Simulation summary

DFT (r2SCAN) gives Te_Cu at the (111) extrinsic stacking fault in cubic Cu (space group Fm-3m, #225) (remark: this method missed its lab check) a Δγ per 1% of sites (dilute random solution estimate) of -15.0 mJ/m².